Computed values

crystal & space group & system & method & remark & highest phonon wavenumber at q = 0 (without LO–TO splitting) [1/cm] \\
\hline
Nb2VZn & P4/mmm & - & r²SCAN & without LO-TO splitting & 264 \\
In4O4I3Br & Cm & - & rVV10 & without LO-TO splitting & 562 \\
In2AlNAs2 & I-4m2 & +0.5% biaxial strain in the (001) plane & PBEsol & without LO-TO splitting & 414 \\
A15 Nb3Ir & - & +1% biaxial strain in the (001) plane & r²SCAN & without LO-TO splitting & 302 \\
Au3AsS4 & Pmn21 & - & r²SCAN & without LO-TO splitting & 384 \\
Ti2Ta2Ru & I4/mmm & - & r²SCAN & without LO-TO splitting & 313 \\
Co2HfSi2 & I4/mmm & +2% biaxial strain in the (110) plane & PBEsol & without LO-TO splitting & 498 \\
TlTeS & P1 & +0.75% biaxial strain in the (001) plane & r²SCAN & without LO-TO splitting & 331 \\
ScGe & Cmcm & +3% shear strain between [001] and [100] & HSE06 & without LO-TO splitting & 283 \\
monoclinic AlNbO4 & C2/m & -1% biaxial strain in the (001) plane & r²SCAN & without LO-TO splitting & 937 \\
La4Ga2O & I4/mmm & - & HSE06 & without LO-TO splitting & 367 \\
TiZnBi & I4/mmm & +3.6% shear strain between [110] and [001] & PBEsol & without LO-TO splitting & 264 \\